DFT results

(103) Ti2Cu surface [I4/mmm]; r2SCAN; work function 4.24 eV
CaLaIn [P63/mmc], (10-10) surface; r2SCAN; γ_surf 0.97 J m-2
(0001) La3BeInS7 surface [P63]; r2SCAN (remark: may be polar); γ_surf 0.56 J m-2
Cu2GeO3 [Cc]; DD-r2SCANH with spin-orbit coupling; DD-r2SCANH minimum direct gap minus fundamental gap 0.14 eV
Ag2HfTe3 [C2/m], carriers: electrons; HSE06; me* (HSE06, lightest direction) 0.45 mₑ; effective mass m* of electrons along the axis of largest mass from the HSE06 hybrid functional 4.64 mₑ; assured electron DOS mass mde calculated with the HSE06 hybrid functional 1.83 mₑ; Nv*K* (electrons, HSE06) 2.7; assured electron complexity factor (HSE06) 2.7; smallest HSE06 direct gap between the first and second conduction bands near the band edge 0.28 eV
As4S5 [P21/m]; r2SCAN+D4; bulk modulus K 13 GPa
Pb3V2O8 [R-3m]; r2SCAN; density 7.49 g/cc; decomposition energy (negative if stable) 22 meV per atom; crystal binding energy relative to isolated atoms 5.17 eV/atom
YMoN3 [Pna21]; r2SCAN; formation energy -1.07 eV/atom
Bi12CoO20 [I23]; r2SCAN; cell volume per atom 16.0 Å³/atom
NaYIrO4 [Pnma]; r2SCAN; first-step weight loss due to O2 release 5.1 %
TbTiTaO6 [Pmn21]; HSE06 (remark: 4f moments left out); magnetic moment per atom 0.00 μB per atom
ordered Ba0.875Sr0.125As2S4 [P1]; HSEsol; magnetic moment per atom 0.00 μB per atom
Zr5O2N [C2/c], neutral missing nitrogen atom, under nitrogen-rich conditions; r2SCAN; E_f 3.84 eV
Nb5Al [Cmmm]; r2SCAN+rVV10; formation energy -0.13 eV/atom
AgCdGaTe3 [C2221]; HSE06; computed minimum direct energy gap 1.28 eV; computed SOC-corrected band gap 1.03 eV
CuMg2InS4 [Pmn21]; r2SCAN+rVV10; density 3.39 g/cc; decomposition energy (negative if stable) 44 meV per atom; crystal binding energy relative to isolated atoms 3.96 eV/atom
TlHfF5 [P21/c]; r2SCAN; shear modulus G 18 GPa; E 49 GPa
Sr2(O2)F2 [C2/m]; derived from HSE06, and from the study of doping limits (r2SCAN, against HSE06's band edges); Fermi energy range ΔEF between the two doping limits 1.87 eV
Ga2Ti7O6 [C2/m]; r2SCAN; density 5.34 g/cc; decomposition energy (negative if stable) -12 meV per atom; crystal binding energy relative to isolated atoms 6.05 eV/atom; density of states at the Fermi level 0.33 per eV per atom
Hf4GeC2 [Cmcm]; r2SCAN, with faces that a learned potential relaxed and DFT didn't; formation energy of a 5 nm nanoparticle from MLIP-relaxed slabs (no DFT relaxation) -0.606 eV/atom
BaMg2Hg9 [I41/amd]; r2SCAN; formation energy -0.24 eV/atom
Hf8Ti15OsO48 [P1]; r2SCAN; computed E_gap 0.78 eV
monoclinic FeAsO4 [P21/c], (011) surface; r2SCAN+U; ionization energy 7.56 eV
Mg3AuAl4(HPO4)4(PO4)4·8H2O [P1], (1-11) surface; r2SCAN (remark: may be polar); γ_surf 0.56 J m-2